Computed values

Within HSE06, O vacancy in the vicinity of the a-SiO₂/a-Y₂O₃ interface (within a-Y₂O₃, 1.7 Å beyond interface 1, first shell of 4 Y) (remark: one site in one model; the glass itself may hold the carrier; not converged with the cell's size; a lower structure may be missing; this method missed its lab check) is found to have a thermodynamic transition level ε(+2/0) relative to the valence band maximum of amorphous Y₂O₃ of 4.18 eV, a separation between the amorphous Y₂O₃ conduction-band edge and the +2/0 trap level, EC − Et of 0.97 eV, a thermodynamic transition level ε(+2/0) relative to the valence band maximum of amorphous SiO₂ of 5.66 eV and a separation between the amorphous SiO₂ conduction-band edge and the +2/0 trap level, EC − Et of 1.81 eV.